{"compound": "SrMg2InSn", "space_group": "I4mm", "system": "(100) surface, 4.7 Å film", "method": "BEEF-vdW", "E_vac − EF [eV]": 3.59}
{"compound": "HfCuSn", "space_group": "I4/mmm", "system": "Bi substituting for Sn, 1 in 10", "method": "r2SCAN", "density of electronic states g(E) within roughly 0.4 eV on either side of the Fermi level [states/eV per atom]": 0.322}